DFT results

BeCdSn2As4(110) in I-42m, tetragonal, half a plane of As termination above BeCdAs2, from the bulk band edges by HSE06 hybrid DFT => conduction band minimum below the vacuum level 4.58 eV
monoclinic gallium sesquioxide, F-H pair (F_{O}–H_{i}) by HSE06 hybrid DFT => complex binding energy (Fermi level at the host's own trapped hole's level, isolated defects minus complex) -0.34 eV, complex binding energy (EF at midgap, isolated defects minus complex) -0.34 eV, complex binding energy (EF at the CBM, isolated defects minus complex) 0.35 eV, complex binding energy (neutral defects, isolated defects minus complex) 0.35 eV
Sr2ZrO4 in Pbam, orthorhombic, Zr-site Fe by r2SCAN with HSE06 band edges (remark: further charges may be stable) => transition level ε(+/0) measured from the VBM 1.19 eV, transition level ε(+/0) measured down from the CBM 3.92 eV, transition level ε(0/−) measured from the VBM 2.04 eV, transition level ε(0/−) measured down from the CBM 3.08 eV, transition level ε(−/2−) measured from the VBM 3.56 eV, transition level ε(−/2−) measured down from the CBM 1.55 eV
La3Au4Ge4(001) in Immm, orthorhombic, half a plane of La termination above LaGe2 by r2SCAN meta-GGA => work function 2.20 eV
zirconium disulphide (ZrS2) in P6_3mc, hexagonal, S interstitial by r2SCAN+rVV10 with HSE06 band edges => no-phonon line energy for hole trapping by the defect in charge state +1 1.06 eV, dFC (hole capture, initial charge state +1) 0.84 eV, average phonon energy for hole capture in charge state +1 21 meV, lower bound on the electron–phonon coupling strength (Huang–Rhys S) for hole capture at defect charge +1 40.9, crossing-point barrier for nonradiative multiphonon hole capture by the center in charge state +1 0.01 eV
RhIr3(101) in I4/mmm, tetragonal, half a plane of Rh termination above Ir by r2SCAN meta-GGA => E_surf 3.11 J m-2
MgGeP2 in I-42d, (001) surface, ending in half a plane of P over MgGe by r2SCAN meta-GGA => P surface-atom displacement along the outward normal, referenced to the slab center 0.08 Å
D019 Mn3Ge, Ga at infinite dilution by r2SCAN meta-GGA (remark: it replaces Ge; with a chemical potential of -0.48 eV for the replaced atom) => ΔH_sol (elemental solute reference) -0.62 eV
GeAs2O4 in P21/c, Al on Ge's site, in the growth that favours it most by r2SCAN with HSE06 band edges => formation energy for EF in the middle of the band gap 1.60 eV
Ge4Se9 in Pca21, O on Se's site, site 4a at 0.15 0.3 0.09, in the growth that favours it most by r2SCAN+rVV10 with HSE06 band edges (remark: further charges may be stable) => formation energy for EF in the middle of the band gap 0.64 eV
B20 MnSi in P213, dilute Ga solute by r2SCAN meta-GGA (remark: it replaces Si; with a chemical potential of -0.14 eV for the replaced atom) => ΔH_sol (elemental solute reference) 0.48 eV
bixbyite diindium trioxide in Ia-3, cubic, Hf-Mg pair (Hf_{In}–Mg_{In}) by HSE06 hybrid DFT => complex binding energy (EF at midgap, isolated defects minus complex) 0.48 eV, complex binding energy (EF at the CBM, isolated defects minus complex) 0.48 eV, complex binding energy (neutral defects, isolated defects minus complex) 2.32 eV
hexagonal Sb2Te in P-3m1, dilute Si solute by r2SCAN+rVV10 (remark: it replaces Sb; with a chemical potential of 0.0 eV for the replaced atom) => ΔH_sol (elemental solute reference) 0.50 eV
Sr2P4O12·6H2O(100) in P-1, triclinic, OH2 (out of PO3H2) termination above Sr, O, 2 O, PO2 (out of PO3H2) and H, from the bulk band edges by r2SCAN meta-GGA => ionization potential 7.24 eV
zinc-blende gallium(III) antimonide, migration of the P interstitial, singly positive by RPA+ on HSE06's orbitals => migration barrier in all three dimensions 0.65 eV
beta-lutetium disilicate, Si interstitial, in the growth that favours it most by r2SCAN with HSE06 band edges (remark: further charges may be stable) => formation energy for EF in the middle of the band gap 3.45 eV
Nb2Ir2GaSb in I-42d, tetragonal, Sb-site Se by r2SCAN with HSE06 band edges (remark: further charges may be stable) => transition level ε(+/0) measured from the VBM 0.97 eV, transition level ε(+/0) measured down from the CBM 0.01 eV
Mn2VBr6 in C2/m, monoclinic by HSE06 hybrid DFT => computed monolayer band gap 3.58 eV
MgZn2Se3(010) in Cc, monoclinic, MgZnSe2 termination above Zn2Se2 by r2SCAN meta-GGA => Se surface-atom displacement along the outward normal, referenced to the slab center 0.16 Å, Mg surface-atom displacement along the outward normal, referenced to the slab center -0.43 Å, Zn surface-atom displacement along the outward normal, referenced to the slab center -0.50 Å
beta-Si3N4 in P63/m, Al on Si's site next to B on Si's site by HSE06 hybrid DFT (remark: shallow levels aren't counted) => minimum stable charge -2 e
Ba4La3F17 in P1, triclinic, F interstitial by r2SCAN with HSE06 band edges => transition level ε(0/−) measured from the VBM 1.06 eV, transition level ε(0/−) measured down from the CBM 7.21 eV
Pd5SnSe2 in I4/mmm, tetragonal by r2SCAN+rVV10 => DOS at the Fermi level (SOC included) 0.36 per eV per atom
Al2Si4O10(O2) in P-1, triclinic, (001) slab, 2 O termination above O, from the bulk band edges by r2SCAN+rVV10 => conduction band minimum below the vacuum level 3.64 eV
Ca5Cu6O12 in P2/c by r2SCAN meta-GGA => computed electronic band gap 0.15 eV